- hexagonal MoS2 (2H, P63/mmc) with 6.25% As occupancy of the S site (2.3×10²¹ As atoms/cm³), bulk layered crystal, periodic array of neutral dopants, at the undoped r2SCAN+rVV10 lattice, no spin-orbit coupling: HSE06 on r2SCAN+rVV10 geometries (remark: not checked against measurements) free-hole-to-acceptor ratio p/NA 1, calculated bandgap of the undoped material 1.489 eV
- interstitial H at the coincidence interface of Si-terminated CoSi2(111) with N-terminated wurtzite AlN(000-1), one solute atom per 1.10 nm², matched at 9:13 surface cells, rotated by 13.9°, AlN strained by 0.7% and 0.7%: DFT (PBEsol) (remark: the same calculation in r2SCAN missed its lab check; an idealized interface, with no sites tried inside the AlN; the conductor would break within itself first; includes a transfer of charge that parted faces wouldn't have) Δ(2γ_int) per solute atom in the Rice-Wang model, solute on the AlN fracture surface (negative = embrittling) -2.32 eV
- CCHCHCHC(C)CC adsorbed on Mo(321): RPBE//rev-vdW-DF2 (remark: the same calculation in rev-vdW-DF2 missed its lab check) formation energy relative to CH4(g) and H2(g) 9.76 eV
- Si (Fd-3m), interstitial B at the full screw dislocation core, Burgers vector 1/2⟨110⟩, line along ⟨110⟩, core structure: glide set, reconstructed with a double period, one defect per 15.4 Å of line: HSE06 on r2SCAN geometries (remark: the same calculation in r2SCAN missed its lab check) defect–dislocation binding energy at midgap EF, q = -1 at the core and q = +1 in the bulk, positive for attraction 2.19 eV, Eb to the dislocation (q = +1, Eb > 0 attractive) 1.65 eV, Eb to the dislocation (q = -1, Eb > 0 attractive) 2.82 eV
- a-Ga2O3 with interstitial H, charge -1, with H bonded to Ga at 1.54 Å, and 2.57 Å from the nearest O: DFT (r2SCAN) (remark: a learned potential made the glass; this method's wavenumbers just missed their lab check) wavenumber of the stiffest harmonic H mode 2025 cm-1, net Bader charge of H -0.38 e
- the aqueous cleavage of the Si-O bond of Si(OH)3-OH by two HF, 3 further explicit waters, etchant at 1 mol/L, its parts already together, an alternative to the lowest path found, associative path: LC-ωPBE-D3(BJ)/SMD//B3LYP-D4 (remark: this method missed its lab check) ΔG‡ at 25 °C (maximum rise in G from the reactants or any prior minimum) 63.1 kJ mol⁻¹
- splitting of Al(CH2CHCH2)(CH3)* into Al(CH3)* + CH2CHCH2* on the mixed aluminum/cobalt-terminated CoAl(110) surface: harmonic transition-state theory on rev-vdW-DF2 (remark: this method missed its lab check on barriers) log10 of the forward rate constant in s⁻¹ at 200 °C 11.3, log10 of the forward rate constant in s⁻¹ at 300 °C 11.6, log10 of the forward rate constant in s⁻¹ at 400 °C 11.9, log10 of the site-normalized backward rate constant in s⁻¹ at unit coverages, 300 °C 8.6
- a free-standing (0001) film of 6 cation layers cut from wurtzite (P63mc) GaN, 2×2 cell, with 3 × (Cl⁻ added on the positive face and H⁺ added on the negative face) per 35 Å² cell: r2SCAN+rVV10 (remark: not checked against measurements) film-center polar displacement along the bulk polar direction divided by the bulk polar displacement 101 %, magnitude of the in-plane relative cation–anion displacement in the middle of the slab 0.000 Å, polar cation shift u⊥ w.r.t. anions (film center, toward the + face) 0.647 Å
- a-HfO2 slab with 6.7 surface OH per nm², reaction O-[C4H12NSi]* + HfCpCl3 → O-Hf(C5H5)Cl2* + [C4H12NSi]Cl (HfCpCl3 = trichloro(cyclopentadienyl)hafnium) at a full inhibitor layer of bis(dimethylamino)dimethylsilane (bound by SiMe2(NMe2)2 + H* → SiC4H12N* + C2H7N; 1.7 per nm²), 1.19 nm² cell: HSE06-D3(BJ)//r2SCAN+rVV10 (remark: not checked against measurements; one patch of a glass that a learned potential made) reaction energy to the adsorbed products, relative to the separated reactants 0.15 eV, ΔE_rxn (separated reactants → separated products) 0.25 eV
- the gas-phase dissociative ionization e⁻ + BH2(OH2) → BH2 + H2O⁺ + 2 e⁻: B2GP-PLYP-D3(BJ)//ωB97X-D3(BJ) (remark: not checked against measurements; the neutral has a lower form) reaction threshold energy from thermochemistry at 0 K 12.98 eV
- gaseous FeCl: PBE0-D3(BJ) (remark: a ground state's spin is unsure) μ 4.27 D, HOMO level -5.61 eV, calculated HOMO–LUMO gap 2.37 eV, zero-point vibrational energy (ZPVE) 2.5 kJ mol⁻¹, entropy at 298 K and standard pressure 249 J/(mol K), strongest infrared absorption peak, harmonic wavenumber 417 cm-1
- gas-phase reaction MoO2Br2 + Si(OH)(OSiH3)3 → MoO2(OSi(OSiH3)3)Br + HBr, second reactant: a molecular model of a lone silanol; surface modeled: silica: ωB97M-V//ωB97X-D3(BJ) Eckart-barrier tunneling enhancement factor at the highest saddle point at 100 °C 1.3, Eckart-barrier tunneling enhancement factor at the highest saddle point at 200 °C 1.2, Eckart-barrier tunneling enhancement factor at the highest saddle point at 300 °C 1.1, Eckart-barrier tunneling enhancement factor at the highest saddle point at 400 °C 1.1
- Ge–H bond scission by OH⁻(aq) in the SiGe model cluster Ge(SiH3)F2–H, 3 further explicit waters, etchant at 1 mol/L, associative path: ωB97M-V/SMD//B3LYP-D4 (remark: this method missed its lab check; rough, as its top isn't a saddle; ωB97M-V's barriers for Ge and SiGe are far above those from measured etch rates) gas-phase electronic component of the free-energy barrier at 25 °C 161.8 kJ mol⁻¹, continuum solvation contribution to the Gibbs energy of activation at 25 °C -16.6 kJ mol⁻¹, zero-point correction to the Gibbs free energy barrier at 25 °C -14.7 kJ mol⁻¹, thermal enthalpy contribution to the Gibbs free energy of activation at 25 °C -2.6 kJ mol⁻¹, entropic contribution (−TΔS‡) to the Gibbs free energy of activation at 25 °C 2.7 kJ mol⁻¹
- TiN (Fm-3m), ledge along [011] on the (100)-oriented surface, unreconstructed, one layer high, from the vicinal (9 -1 1) surface with terraces 13.4 Å wide, lowest-energy edge termination in PBEsol at midway chemical potentials, whose least coordinated atom is N with 3 neighbours, with 0.5 more N atoms per period than the crystal and its terraces would have: DFT (PBEsol) reduction in step energy per period due to relaxation 695 meV, broken-bond count per step-edge repeat length (terrace contribution subtracted, neighbour cut-off 2.53 Å) 2, period along the step edge 2.98 Å, h_step 2.11 Å
- V_O filled by two H in amorphous In-Ga-Zn-O, In:Ga:Zn = 5:1:6, mean over sites: hybrid DFT (HSE06) (remark: a learned potential made the glass; not checked against measurements) ΔE per H for filling the vacancy from H2(g), q = 0 (empty) → 0 (filled), EF = E_CBM (negative = favorable) 0.24 eV, ΔE per H for filling the vacancy from H2(g), q = +2 (empty) → 0 (filled), EF = E_CBM (negative = favorable) 0.37 eV
- a free-standing (100) film of 8 cation layers cut from tetragonal (P42/nmc) ZrO2, indexed on a 3.6 × 3.6 × 5.2 Å cell, with 5 H2O taken up on each face per 37 Å² cell: LDA on r2SCAN+rVV10 geometries (remark: the same calculation in r2SCAN+rVV10 missed its lab check; rough, as the bare film leaves this phase) ΔE per adsorbed H2O with respect to the clean film (negative when adsorption is favored) -1.362 eV